First-principles data

Q: What does SevenNet-l3i5 (machine-learned potential) give for CuScO<sub>2</sub> in R3m, rhombohedral?
A: The ΔE<sub>f</sub> is -2.0 eV/atom.

Q: What does GW (G₀W₀@PBE) give for GaAlAsSb in P3m1, trigonal?
A: The calculated electronic band gap is 0.7 eV.

Q: What does PET-OMAD-S (machine-learned potential) give for Zr<sub>4</sub>AlN<sub>3</sub> in P6<sub>3</sub>/mmc, hexagonal (P = 2.5 GPa)?
A: The mean atomic volume is 14 Å³ per atom.

Task: estimate the SevenNet-0 (machine-learned potential) result for Sr<sub>2</sub>Mn<sub>2</sub>ZnPb<sub>3</sub> in I4mm, tetragonal.
Answer: C44 12.20 GPa

Q: What does r2SCAN give for B<sub>2</sub>NP in P-6m2, hexagonal (remark: doubtful: it includes the strain energy of another functional's geometry)?
A: The ΔE<sub>f</sub> is 0.1 eV/atom.

Task: estimate the PBEsol result for Cu<sub>6</sub>SeO<sub>5</sub> in Cm, monoclinic.
Answer: average distance from the O site to the atoms in its nearest-neighbour shell 2.086 Å

Q: What does MACE-MPA-0 (machine-learned potential) give for Ga<sub>5</sub>AlP<sub>6</sub> in P3m1, trigonal ([1-100] axis strained by +1%, remaining dimensions unchanged)?
A: The elastic strain energy is 0.894 meV/atom and the σ<sub>uniaxial</sub> (tensile > 0) is 1.365 GPa.

Q: What does PBE give for GeO2 in Fm-3m (remark: doubtful: it includes the strain energy of another functional's geometry)?
A: The energy per atom referenced to the P3221 structure is 658.7 meV/atom.